Calculated properties

crystal	space group	system	theory	result
Hf<sub>2</sub>IrAl<sub>5</sub>	#12	constrained to the Ti<sub>2</sub>IrAl<sub>5</sub> lattice	v2-sregTM	electronic density of states near the Fermi level (within about 0.2 eV) 0.413 states/eV per atom
Ti<sub>4</sub>Ru<sub>5</sub>Al	#123	uniaxial [100] strain of +1.2%	DFT (PBEsol)	electronic density of states near the Fermi level (within about 0.2 eV) 0.256 states/eV per atom; energy difference ΔE with respect to the unstrained lattice 2.193 meV per atom; uniaxial stress (tension positive) 4.476 GPa